Computed values

formula	case	method	remark	calculated average energy of the spin-majority C p gap state, referenced to the valence-band maximum [eV]	calculated bottom of the majority-spin C p level in the gap above the valence band edge [eV]	calculated upper edge of the majority-spin C p in-gap level relative to the VBM [eV]	occupied fraction of the majority-spin C p-derived defect level in the energy gap [%]	C weight of the majority-spin C p gap level [%]
c-BN:C (F-43m) with C_B on 1.56% of B sites, 1.3×10²¹ cm⁻³	without spin-orbit coupling, r2SCAN cell size and shape kept as before doping, periodically spaced neutral dopants, local point group 3m	TASK on r2SCAN geometries	not checked against measurements	3.56	3.36	3.64	100	45